crystal & symmetry & functional & result \\
\hline
WSI & F-43m & r2SCAN + spin-orbit coupling & electronic band gap at the r2SCAN+SOC level 1.19 eV \\
TbB2 & P6/mmm & r²SCAN & ρλ along the worst axis 15.1 ×10⁻¹⁶ Ω m² \\
Mn2Fe3 & C2/c & r²SCAN & V/N 13 A^3/atom \\
CaAg3Zn & I4mm & r²SCAN & absorptive part of the interband relative permittivity at 3 eV 2.4; absorptive part of the interband relative permittivity at 5 eV 4.7 \\
NaTi4O8 & P-1 & r2SCAN+U shifted to the HSE06 gap & theoretical absorption onset energy minus bandgap 0.03 eV; photon energy hν at the 10 per micron onset of direct absorption 1.19 eV; α_direct at λ = 589 nm 9.9 per μm; maximum theoretical PV efficiency for a 0.5-micrometer-thick absorber (direct absorption only) 30.2 % \\
Ba3CuGa4 & Pmmn & r²SCAN & absorptive part of the interband relative permittivity at 0.5 eV 27; absorptive part of the interband relative permittivity at 0.75 eV 25; absorptive part of the interband relative permittivity at 1 eV 29; absorptive part of the interband relative permittivity at 1.25 eV 23; absorptive part of the interband relative permittivity at 1.5 eV 21; absorptive part of the interband relative permittivity at 2 eV 17 \\
CsMgAuSe2 & Cmme & HSE06 & theoretical energy gap 3.0 eV \\
Cu6Zn2Ge & P-1 & r²SCAN & absorptive part of the interband relative permittivity at 3 eV 9.5; absorptive part of the interband relative permittivity at 5 eV 6.9 \\
YBi2O4At & P4/mmm & r2SCAN shifted to the HSE06 gap & refractive index in the long-wavelength limit 2.55; optical permittivity ε_opt 6.51; refractive index at a wavelength of 589 nm 2.83; birefringence Δn at long wavelengths 0.126; birefringence Δn at 589 nm 0.265; photon energy hν at the 1 per micron onset of direct absorption 1.88 eV \\
TiSbO3Cl & C2/m & r2SCAN+rVV10 & closest Ti–O contact distance 1.87 angstrom; closest Sb–O contact distance 2.03 angstrom; closest Sb–Cl contact distance 2.83 angstrom \\
Cs2KPuBr5 & Cmc21 & r2SCAN+U & magnitude of the Pu spin magnetic moment with spin-orbit coupling 5.42 Bohr magnetons; net spin magnetic moment including spin–orbit interaction 5.86 μB per formula unit \\
LaAu4As & F-43m & r²SCAN & volume-normalised absorption cross-section of a small spherical particle in water over 400–700 nm 13 μm²/μm³; volume-normalised absorption cross-section of a small spherical particle in water over 700–1350 nm 2.8 μm²/μm³ \\